GaF2I → GaF2 + I (gas phase) / B2GP-PLYP-D3(BJ)//ωB97X-D3(BJ) (remark: not checked against measurements) / bond dissociation energy D_0: 2.96 eV
gas-phase dissociation Hdmap → (CH3)2NCH2C(CH3)OH + H, parent molecule: 1-dimethylamino-2-propanol / B2GP-PLYP-D3(BJ)//ωB97X-D3(BJ) (remark: not checked against measurements) / bond dissociation energy D_0: 3.80 eV
gas-phase dissociation Mo(PhEt)2 → Mo(PhEt) + PhEt, PhEt: ethylbenzene / PBE0-D3(BJ)//ωB97X-D3(BJ) (remark: not checked against measurements) / bond dissociation energy D_0: 3.64 eV
AsH2(SH) → AsH(SH) + H (gas phase) / CCSD(T)//ωB97X-D3(BJ) (remark: not checked against measurements) / bond dissociation energy D_0: 2.88 eV
TaOF3 → TaOF2 + F (gas phase) / r2SCAN-D4//ωB97X-D3(BJ) (remark: not checked against measurements) / bond dissociation energy D_0: 6.59 eV
the gas-phase dissociation Nb(SH) → Nb + SH / PBE0-D3(BJ)//ωB97X-D3(BJ) (remark: not checked against measurements) / bond dissociation energy D_0: 3.54 eV
gas-phase dissociation BBr3(py) → BBr3 + pyridine, py: pyridine / B2GP-PLYP-D3(BJ)//ωB97X-D3(BJ) (remark: not checked against measurements) / bond dissociation energy D_0: 1.27 eV
the gas-phase dissociation SnFCl2 → SnFCl + Cl / PBE0-D3(BJ)//ωB97X-D3(BJ) (remark: not checked against measurements) / bond dissociation energy D_0: 1.80 eV